When Co_{Cu} in Cu2Sc6O (P2_1/c) (1 in 8) is calculated with r2SCAN+rVV10, the theoretical gap between filled and empty levels is 0.000 eV.